Simulation summary

formula  space group  theory  lattice parameter along the a axis [Å]  length of lattice vector b [Å]  cell parameter along the c axis [Å]  mass density [g/cc]  average nearest-neighbor distance ⟨dNN⟩ [Å]  lattice angle β of the conventional cell [degrees]
Ni3 Sb2 Sn2  C2/m  PBE  12.33  4.095  5.304  8.351  2.595  102.6